Q: What does PBEsol give for EuCa3Zn2 in P4mm?
A: The lowest zone-centre optic mode frequency (negative when imaginary) is 46.59 1/cm.

Task: estimate the r2SCAN result for wurtzite CdO.
Answer: lowest zone-centre optic mode frequency (negative when imaginary) 57.82 1/cm

Task: estimate the rigid-ion Morse (force field) result for NiCoO2 in R-3m (+3.6% biaxial strain in the (0001) plane).
Answer: lowest zone-centre optic mode frequency (negative when imaginary) -154.0 1/cm

Q: What does PBEsol give for orthorhombic Ag₂GeS₃ in Cmc2₁?
A: The lowest zone-centre optic mode frequency (negative when imaginary) is 31.40 1/cm.